Computed values

- a-InGaZnO$_4$ model prepared by cooling at 270 K/ps, In atom (bonded to 6 O; 3.22 Å from the defect) at interstitial H (charge -1; as H on metal; nearest metals Ga at 1.7 Å, Zn at 1.8 Å, Zn at 2.6 Å, In at 3.0 Å and Ga at 3.1 Å): r²SCAN (remark: such values missed their lab check, which had only other elements; a learned potential made the glass; usually not the lowest form at this charge) quadrupole coupling C_Q of ¹¹⁵In -181 MHz, field-gradient asymmetry η 0.68